Computed values

| formula | symmetry | system | theory | remark | result |
|---|---|---|---|---|---|
| 4H-SiC | - | pair made of magnesium on the silicon site and interstitial carbon, 4H polytype, charge 0, on the Si site with 4 C at 1.88 to 1.89 Å and the C site with 4 Si at 1.88 to 1.90 Å, atom: Mg with 5 C at 2.03 to 2.26 Å, part of the defect | HSE06 ΔSCF on r2SCAN geometries | such values missed their lab check, which had only other elements; the frozen core may make Mg's shifts 10 to 20% too large | ΔEB(Mg 2p) relative to Mg_Si (q = -2) 1.41 eV |
| Ga1 In1 O4 Zn1 | No. 10 | pair made of aluminum on the zinc site and magnesium on the zinc site, Ga and Zn ordered in rows, charge +1, atom: Mg with 5 O at 1.96 to 2.19 Å, part of the defect | r2SCAN ΔSCF | such values missed their lab check, which had only other elements; the frozen core may make Mg's shifts 10 to 20% too large | ΔEB(Mg 2p) relative to Mg_Zn (q = 0) 0.39 eV; initial-state contribution to the Mg 2p core-level shift relative to substitutional Mg on the Zn site in charge state 0 0.37 eV; final-state relaxation contribution to the Mg 2p BE shift (reference: Mg on the Zn sublattice at charge 0) 0.02 eV |
| monoclinic HfO2 | - | pair made of magnesium on the hafnium site and a vacant oxygen site, charge 0, on the O site with 3 Hf at 2.04 to 2.14 Å, atom: Mg with 6 O at 2.05 to 2.28 Å, part of the defect | PBEsol ΔSCF on r2SCAN geometries | such values missed their lab check, which had only other elements; the frozen core may make Mg's shifts 10 to 20% too large | ΔEB(Mg 2p) relative to Mg_Hf (q = -2) 0.62 eV |
| low quartz (SiO2) | - | pair made of magnesium on the silicon site and magnesium on the silicon site, charge 0, atom: Mg with 4 O at 1.88 to 2.16 Å, part of the defect | HSE06 ΔSCF on r2SCAN geometries | such values missed their lab check, which had only other elements; the frozen core may make Mg's shifts 10 to 20% too large | ΔEB(Mg 2p) relative to Mg_Si (q = -2) 4.36 eV |
| B1 MgO | - | pair made of nitrogen on the oxygen site and an interstitial hydrogen atom, charge 0, atom: Mg with 1 H at 1.86 Å, 5 O at 2.02 to 2.16 Å and 1 N at 2.21 Å, 1.9 Å from the defect | r2SCAN ΔSCF | such values missed their lab check, which had only other elements; the frozen core may make Mg's shifts 10 to 20% too large | Mg 2p core-level shift relative to the perfect crystal -0.01 eV; initial-state contribution to the Mg 2p core-level shift relative to the perfect crystal 0.07 eV; final-state relaxation contribution to the Mg 2p BE shift from the perfect-lattice value -0.08 eV |
| alpha-Al2O3 | - | pair made of magnesium on the aluminum site and a vacant oxygen site, charge -1, atom: Mg with 5 O at 1.96 to 2.19 Å, part of the defect | PBEsol ΔSCF on r2SCAN geometries | such values missed their lab check, which had only other elements; the frozen core may make Mg's shifts 10 to 20% too large | ΔEB(Mg 2p) relative to Mg_Al (q = -1) -0.04 eV |
| ordered Hf0.5Zr0.5O2 | No. 7 | pair made of magnesium on the hafnium site and a vacant oxygen site, polar orthorhombic phase, Hf and Zr in alternate (001) planes, charge 0, on the O site with 2 Hf at 2.04 to 2.13 Å and 1 Zr at 2.17 Å, atom: Mg with 6 O at 2.04 to 2.42 Å, part of the defect | r2SCAN ΔSCF | such values missed their lab check, which had only other elements; the frozen core may make Mg's shifts 10 to 20% too large | ΔEB(Mg 2p) relative to Mg_Hf (q = -2) 0.44 eV; initial-state contribution to the Mg 2p core-level shift relative to substitutional Mg on the Hf site in charge state -2 0.48 eV; final-state relaxation contribution to the Mg 2p BE shift (reference: Mg on the Hf sublattice at charge -2) -0.04 eV |
| C | Fd-3m | Mg on C's site next to interstitial C, charge -2, atom: Mg with 11 C at 1.89 to 2.59 Å, part of the defect | PBEsol ΔSCF on r2SCAN geometries | such values missed their lab check, which had only other elements; the frozen core may make Mg's shifts 10 to 20% too large | ΔEB(Mg 2p) relative to Mg_C (q = -2) 2.05 eV |
| wurtzite ZnO | P63mc | In on Zn's site next to Mg on Zn's site, charge +1, atom: Mg with 4 O at 1.94 to 1.99 Å, part of the defect | PBEsol ΔSCF on r2SCAN geometries | such values missed their lab check, which had only other elements; the frozen core may make Mg's shifts 10 to 20% too large | ΔEB(Mg 2p) relative to Mg_Zn (q = 0) 0.48 eV |